DFT results

Formula & System & Method & Remark & Harmonic free energy of adsorption at 10 Pa (200 °C) [eV] & Harmonic free energy of adsorption at 10 Pa (300 °C) [eV] & Harmonic free energy of adsorption at 10 Pa (400 °C) [eV] \\
\hline
Ru(CO)5 adsorbed on Ru(0001) & - & RPBE//rev-vdW-DF2 & the same calculation in rev-vdW-DF2 missed its lab check on binding energies; a ligand is bound by another atom than usual; some starts fell apart, so it may be short-lived & -0.66 & -0.34 & -0.02 \\
Al(iPr-amd)(C2H5)2 adsorbed on Al-terminated Ni2Al3(10-11) & iPr-amd: N,N'-diisopropylacetamidinate & r2SCAN+rVV10//rev-vdW-DF2 & the same calculation in rev-vdW-DF2 missed its lab check on binding energies; some starts fell apart, so it may be short-lived & -0.10 & 0.28 & 0.66 \\
SiF$_3$CH$_3$ adsorbed on the Co/Si termination of CoSi$_2$(110) & - & rev-vdW-DF2 & this method missed its lab check on binding energies & 0.84 & 1.06 & 1.28 \\
Al(dmap)Cl2 adsorbed on Al-terminated NiAl(100) & dmap: 1-dimethylamino-2-propoxide & optB88-vdW//rev-vdW-DF2 & the same calculation in rev-vdW-DF2 missed its lab check on binding energies & -1.24 & -0.94 & -0.65 \\
AlH$_3$(N(CH$_3$)$_3$)/RuAl(110) (Al/Ru termination) & - & RPBE//rev-vdW-DF2 & the same calculation in rev-vdW-DF2 missed its lab check on binding energies & -1.45 & -1.19 & -0.93 \\
HF adsorbed on Si-terminated HfSi(210) (axes b < c < a) & - & RPBE//rev-vdW-DF2 & the same calculation in rev-vdW-DF2 missed its lab check on binding energies & 0.66 & 0.88 & 1.09 \\
Al(CH3)2Cp adsorbed on Al-terminated D023-ZrAl3(110) & - & optB88-vdW//rev-vdW-DF2 & the same calculation in rev-vdW-DF2 missed its lab check on binding energies; some starts fell apart, so it may be short-lived & 0.09 & 0.39 & 0.69 \\
Ir(MeCp)(chd) adsorbed on Ir(100) & chd: 1,3-cyclohexadiene & r2SCAN+rVV10//rev-vdW-DF2 & the same calculation in rev-vdW-DF2 missed its lab check on binding energies; an adsorbate's ring lies on the surface, and has nearly left its metal & -3.68 & -3.36 & -3.04 \\